Computed values

crystal; method; remark; electron barrier [eV]; hole barrier [eV]
HfSi2 on a Si (100) substrate, with interfacial Mg; r²SCAN with HSE06 band edges; this method failed its lab check; 0.40; 0.72